Calculated properties

With rev-vdW-DF2, we obtain for the (100) facet of HfTi₄C₅ [C2/m] (8.9 Å film) a calculated energy gap of 0.00 eV.
With DFT (PBEsol), we obtain for the (112̄0) facet of Pb₂CdSnTe₄ [R3m] (4.5 Å film) a surface energy per unit area of 0.21 J/m².
With MACE-MPA-0 (machine-learned potential), we obtain for Mn₄Ga₄AlIn₃ [Imm2] (remark: not the ground state) a polycrystalline shear wave velocity of 2.652 km s⁻¹ and a Θ_D (elastic) of 331.9 K.
Calculations on the (110) facet of Ta₃Ru₄Al [P4/mmm] (10.8 Å film) with MACE-MPA-0 (machine-learned potential) yield a surface energy per unit area of 2.06 J/m².
Calculations on Zn₂HgIn₃P₃S₃ [Cm] with r2SCAN meta-GGA yield an E_f of -0.52 eV per atom.
Calculations on a neutral copper-on-uranium antisite in CsUCuSe₃ [Cmcm] (36-atom cell, from the pure elements) with HSE06 hybrid DFT (remark: doubtful: it includes the strain energy of another functional's geometry) yield an energy of formation of 6.53 eV.
Calculations on a substitutional tungsten impurity at the palladium site in PdAl₂ [Fm3̄m] (1 in 16) with r2SCAN meta-GGA (remark: doubtful) yield a DOS within ~0.4 eV of E_F of 0.359 states/eV per atom.
With Stillinger-Weber (force field), we obtain for Cd₃Zn₃Te₃SSe₂ [Cm] a Hill-averaged shear modulus G_H of 27.08 GPa, a Young's modulus (Voigt–Reuss–Hill average) of 70.68 GPa, a maximum zone-centre vibrational frequency of the computational cell of 402.6 cm-1, an excess enthalpy over a mechanical mixture of Cm Cd₃Zn₃S₄Se₂ and Cm Cd₃Zn₃Te₄Se₂ of 20.08 meV per atom, an isotropic Poisson ratio (VRH) of 0.305 and an isotropic aggregate V_P of 4.159 km s⁻¹.
With SevenNet-0 (machine-learned potential), we obtain for V₅Cr [P6₃/mmc] a c44 of 16.83 GPa, an isotropic Poisson ratio (VRH) of 0.426, an isotropic aggregate V_P of 6.311 km s⁻¹, a polycrystalline shear wave velocity of 2.268 km s⁻¹ and a Θ_D (elastic) of 322.8 K.
With optB88-vdW, we obtain for the (001) facet of LaRhIn₂ [Cmcm] (11.9 Å film) a work function Φ of 4.08 eV.
With DD-r²SCANH, we obtain for MgIn₂SnO₆ [R3] a calculated energy gap of 4.35 eV.
Calculations on a substitutional selenium impurity at the sulfur site (site 5 of 8) in TaNb₂WS₈ [R3m] (1 in 24) with OFR2 yield a DOS within ~0.4 eV of E_F of 0.523 states/eV per atom.